Computed values

SiCl3CH3 adsorbed on Ni/Si-terminated NiSi(010) (axes b < a < c) by rev-vdW-DF2 -> r(C–H) within the adsorbate 1.10 Å, r(C–Si) within the adsorbate 1.84 Å, length of the longest Si-Cl bond within the adsorbed species 2.07 Å
SiI3OCH3 adsorbed on Si-terminated NbSi2(10-12) precovered with 11.7 O per nm², 1.53 nm² cell by rev-vdW-DF2 (remark: the surface itself rearranges; the layer has a lower arrangement that the search missed; may include a further rebuilding of the surface) -> r(C–H) within the adsorbate 1.10 Å, r(C–O) within the adsorbate 1.45 Å, r(O–Si) within the adsorbate 1.63 Å, length of the longest Si-I bond within the adsorbed species 2.49 Å